Calculated properties

Al8SbAs7 [F-43m], H on Sb's site, an ordered alloy | DFT (r2SCAN) | shortest H–Al separation, defect charge +2: 1.92 angstrom | off-center displacement of H (charge state +2): 0.90 angstrom | shortest H–Al separation, defect charge 0: 1.66 angstrom | off-center displacement of H (charge state 0): 1.32 angstrom